[ωB97M-V/SMD//B3LYP-D4] third intermediate in the aqueous cleavage of the Ge-Ge bond of Ge(OGeH3)3-GeH3 (a cluster model of germanium under its native oxide) by F⁻, 3 further explicit waters, etchant at 1 mol/L, associative path; at this point: with the bond broken and a new group on the center: partial charge on the central Ge from IAO population analysis = 1.73 e, IAO partial charge of the leaving germanium atom = -0.38 e, Wiberg bond index (WBI) for the new Ge-F bond = 0.45